Within GGA-PBEsol, PtO (platinum(II) oxide) (space group P42/m) is found to have a density of states within about 0.4 eV of the Fermi level of 0.374 states/eV per atom. Within GGA-PBEsol, CoPtPdCu (space group P4mm) (spins up-up-down) is found to have a net moment of 0.24 μB per atom. Within HSE06, V5RuGe2 (space group P-4m2) is found to have a bulk modulus of 229 GPa. Within r²SCAN, K2SiH6 (space group Fm-3m) is found to have a volume of 12.9 Å³ per atom. Au3CoSn3 (space group R-3) was studied in GGA-PBEsol, where its volume equals 19.7 Å³ per atom. MnFe (space group P4/mmm) was studied in LDA (remark: doubtful: it includes the strain energy of another functional's geometry), where its energy relative to the CuPt type structure equals -17.52 meV/atom. Within HSE06, AuMnO2 (space group R-3m) is found to have a largest spin moment on one atom of 4.028 μB. Within r²SCAN, beta-tin Si (space group I41/amd) is found to have a computed band gap of 0.00 eV. In the lab, Si (diamond, Fd-3m) shows a band gap of 1.11 eV (298 K). BeSnPAs (space group I212121) was studied in PET-OMat-S (machine-learned potential), where its volume equals 21.4 Å³ per atom. TiMnSe4 (space group C2/m) was studied in optPBE-vdW, where its energy of formation equals -0.80 eV per atom. Within SevenNet-l3i5 (machine-learned potential), ZnCdS4 (space group P21/c) is found to have a bulk modulus of 57 GPa. Within GGA-PBEsol, PdPt3Ge8 (space group Pm-3m) is found to have a refractive index at 193 nm of 1.296 and an extinction coefficient at 193 nm of 2.693.